compound	symmetry	case	functional	remark	result	experiment
Ba2SrTiSn2O9	P-3m1	-	DFT (PBEsol)	-	relative permittivity εr (electronic contribution, averaged over directions) 5.013; direction-averaged n(0) 2.239; signed birefringence (nε − nω) -0.017	-
SrAgSeCl	P4/nmm	keeping the SrAgTeCl lattice	DFT-LDA	doubtful	relative permittivity εr (electronic contribution, averaged over directions) 7.072; direction-averaged n(0) 2.659	-
AlGaS2Te	Cc	-	r2SCAN+D4	-	relative permittivity εr (electronic contribution, averaged over directions) 5.602; direction-averaged n(0) 2.367	-
lanthanum gold oxide (LaAuO2)	R-3m	-	DFT-LDA	-	relative permittivity εr (electronic contribution, averaged over directions) 5.128; direction-averaged n(0) 2.265; signed birefringence (nε − nω) -0.011	-
NbSbP2O10	P4mm	-	r2SCAN+D3(BJ)-ATM	-	relative permittivity εr (electronic contribution, averaged over directions) 3.696; direction-averaged n(0) 1.923; signed birefringence (nε − nω) 0.015	-
Rb2AsPSe6	Imm2	-	HLE16	doubtful	relative permittivity εr (electronic contribution, averaged over directions) 3.821; direction-averaged n(0) 1.955	-
Al4N3P	I-42m	-	DFT (PBEsol)	doubtful	relative permittivity εr (electronic contribution, averaged over directions) 6.251; direction-averaged n(0) 2.500	-
NaPtPO4	I4/mcm	-	r2SCAN meta-GGA	-	relative permittivity εr (electronic contribution, averaged over directions) 3.107; direction-averaged n(0) 1.763; signed birefringence (nε − nω) 0.508	-
vacancy-ordered double perovskite Cs2HfBr6	-	-	DFT-LDA	-	relative permittivity εr (electronic contribution, averaged over directions) 3.417; direction-averaged n(0) 1.849; signed birefringence (nε − nω) 0.000	-
BaAlGaSiSe6	P1	-	DFT (PBEsol)	-	relative permittivity εr (electronic contribution, averaged over directions) 6.912; direction-averaged n(0) 2.629	-
ordered Mg0.25Cd0.5Zn0.25Se	Pm	at 1 GPa	DFT (PBEsol)	doubtful	relative permittivity εr (electronic contribution, averaged over directions) 6.652; direction-averaged n(0) 2.579	-
R-Nb2O5	-	uniaxial strain ∥ [001]: -3%, transverse dimensions constant	DFT (PBEsol)	-	relative permittivity εr (electronic contribution, averaged over directions) 5.727; direction-averaged n(0) 2.393	unstrained Nb2O5 (B, C2/c): refractive index 2.64 (at 632.8 nm)
C	Fd-3m	-	DFT (PBEsol)	-	relative permittivity εr (electronic contribution, averaged over directions) 5.873; direction-averaged n(0) 2.424; signed birefringence (nε − nω) 0.000	electronic permittivity 5.7 (diamond, square of refractive index), refractive index 2.42 (diamond, at 514.5 nm); C (graphite, P63/mmc): size of the birefringence 0.5 (single crystal)
ordered Cs1.5Rb0.5AuP	Pm	(001) plane strained biaxially by +1.5%	DFT (PBEsol)	doubtful	relative permittivity εr (electronic contribution, averaged over directions) 7.305; direction-averaged n(0) 2.703	-
silver titanium telluride (Ag4TiTe4)	I-42m	-	DFT (PBEsol)	doubtful	relative permittivity εr (electronic contribution, averaged over directions) 11.09; isotropic average of the lattice thermal conductivity tensor at 300 K 1.178 W m⁻¹ K⁻¹; lattice thermal conductivity κ⊥ (normal to c) at 300 K 1.312 W m⁻¹ K⁻¹; lattice thermal conductivity κL along c at 300 K 0.911 W m⁻¹ K⁻¹; average lattice thermal conductivity of the isotopically pure crystal at 300 K 1.182 W m⁻¹ K⁻¹; direction-averaged n(0) 3.330	-
ordered CdIn1.5Al0.5O4	R-3m	-	DFT (PBEsol)	doubtful	relative permittivity εr (electronic contribution, averaged over directions) 4.762; isotropic average of the lattice thermal conductivity tensor at 300 K 12.30 W m⁻¹ K⁻¹; lattice thermal conductivity κ⊥ (normal to c) at 300 K 12.69 W m⁻¹ K⁻¹; lattice thermal conductivity κL along c at 300 K 11.53 W m⁻¹ K⁻¹; average lattice thermal conductivity of the isotopically pure crystal at 300 K 12.42 W m⁻¹ K⁻¹; direction-averaged n(0) 2.182	-